Computed values

Compound	Symmetry	Method	Result
Br2NpO2	No. 139	r2SCAN+rVV10	Np spin moment magnitude (with SOC) 1.04 μ_B
Cu2I8U	No. 12	r2SCAN+rVV10	U spin moment magnitude (with SOC) 1.97 μ_B
HfNa3S6V2	No. 12	DFT (r2SCAN)	V spin moment magnitude (with SOC) 2.03 μ_B
Br8Na2OsTl	No. 10	r2SCAN+rVV10	Os spin moment magnitude (with SOC) 0.67 μ_B
IrPt5Ti6	No. 12	DFT (r2SCAN)	Ti spin moment magnitude (with SOC) 0.55 μ_B
IrMnO6Sr	No. 149	r2SCAN+U	Mn spin moment magnitude (with SOC) 2.58 μ_B; Ir spin moment magnitude (with SOC) 1.03 μ_B; O spin moment magnitude (with SOC) 0.19 μ_B
BaTe3V	No. 36	r2SCAN+rVV10	V spin moment magnitude (with SOC) 1.78 μ_B; Te spin moment magnitude (with SOC) 0.16 μ_B; net spin moment μS from a spin-orbit calculation 1.19 μB per formula unit
PuSeTe2	No. 63	r2SCAN+rVV10	Pu spin moment magnitude (with SOC) 4.66 μ_B